DFT results

[r2SCAN] LiScC2O6 in #148: compression modulus = 69 GPa
[r2SCAN] CrUB4 in #55: magnetic moment = 0.00 μ_B/atom
[HSE06] Mg2MnO3 in P2/c: formation enthalpy = -2.48 eV atom⁻¹
[r²SCANh] HgPbCs2F6 in #225: theoretical minimum direct band gap = 4.15 eV, density = 6.32 g/cm^3
[HSE06] Al3O6B in #176: magnetic moment = 0.00 μ_B/atom
[PBE] Cu3Ni7Te2 in #115: mean atomic volume = 15.0 Å3/atom
[r2SCAN] Al2BaSe4 in #97: density = 4.13 g/cm^3, cohesive energy E_c = 4.28 eV atom⁻¹ [measured: Al2BaSe4 (P4/nnc): density = 4.18 g/cm³ (directly measured density)]
[r²SCAN+rVV10] TlSbO3 in P-31c: compression modulus = 44 GPa